Computed values

| Compound | System | Functional | Remark | Shortest edge of the pseudocubic cell [Å] | Middle edge of the pseudocubic cell [Å] | Longest edge of the pseudocubic cell [Å] |
|---|---|---|---|---|---|---|
| Hf₀.₂₅Zr₀.₇₅O₂ in the tetragonal P42/nmc phase with 3.12% cerium substitution on the cation sublattice | zero stress, one Zr₂₄Hf₇CeO₆₄ special quasirandom structure (SQS) | HSE | not checked against measurements | 5.081 | 5.082 | 5.207 |
| monoclinic P21/c ZrO₂ doped with 3.12% Si on the cation sites | zero stress, one Zr₃₁SiO₆₄ special quasirandom structure (SQS) | GGA-PBEsol | not checked against measurements | 5.119 | 5.178 | 5.318 |
| vacancy-compensated Pb-doped HfO₂ (monoclinic, P21/c) with 9.38% Pb on cation sites and 4.69% vacancies on O sites | zero stress, one Hf₂₉Pb₃O₆₁ special quasirandom structure (SQS) | r²SCAN | not checked against measurements | 5.086 | 5.230 | 5.312 |
| charge-compensated Gd-doped tetragonal ZrO₂ (P42/nmc) with Gd on 6.25% of cation sites and vacancies on 1.56% of O sites | in-plane cell vectors of the polar phase's (111) plane scaled by +1% biaxial strain, own orientation of lowest energy, one special quasi-random Zr₃₀Gd₂O₆₃ cell | DFT-LDA | not checked against measurements | 5.066 | 5.080 | 5.148 |
| non-polar orthorhombic (Pbcn) HfO2 with uncompensated vacancies on 1.56% of the O sites | variable-cell relaxation to zero stress, Hf₃₂O₆₃ supercell | DFT-LDA | not checked against measurements | 4.896 | 5.134 | 5.615 |
| charge-compensated Sc-doped tetragonal Hf₀.₅Zr₀.₅O₂ (P42/nmc) with Sc on 12.5% of cation sites and vacancies on 3.12% of O sites | in-plane cell vectors of the polar phase's (111) plane scaled by +2% biaxial strain, own orientation of lowest energy, one special quasi-random Hf₁₄Zr₁₄Sc₄O₆₂ cell | DFT-LDA | not checked against measurements; the tetragonal cell is distorted, and is tetragonal only on average | 5.049 | 5.064 | 5.109 |
| charge-compensated Mg-doped tetragonal Hf₀.₅Zr₀.₅O₂ (P42/nmc) with Mg on 6.25% of cation sites and vacancies on 3.12% of O sites | in-plane cell vectors of the polar phase's (001) plane scaled by 0% biaxial strain, own orientation of lowest energy, one special quasi-random Hf₁₅Zr₁₅Mg₂O₆₂ cell | DFT-LDA | not checked against measurements; the tetragonal cell is distorted, and is tetragonal only on average | 5.002 | 5.011 | 5.167 |
| vacancy-compensated Sr-doped Pca2₁ HfO₂, Sr on 3.12% of cation sites and vacancies on 1.56% of O sites | in-plane cell vectors of the polar phase's (001) plane scaled by +1% biaxial strain, own orientation of lowest energy, one special quasi-random Hf₃₁SrO₆₃ cell | r2SCAN+rVV10 | not checked against measurements | 5.002 | 5.073 | 5.296 |